At the DFT-PBEsol level, the band of the symmetric C-H stretch of CH3 bonded to N (6 modes per cell) at the reacting site after the step Mg-O-H* + Hf(NMe2)4 → Mg-O-Hf(NMe2)3* + HNMe2 (earlier: MgCp2 binds at O-H and loses Cp as CpH, then H2O replaces the grafted group's Cp with OH, releasing CpH) on hydroxylated (101) face of α-cristobalite SiO2 with 4.9 OH nm⁻² present as single silanols (cell covering 1.6 square nanometres) (remark: such values missed their lab check in r2SCAN+rVV10; the product may have lower forms) shows a mean harmonic wavenumber weighted by IR intensity of 2871 cm-1.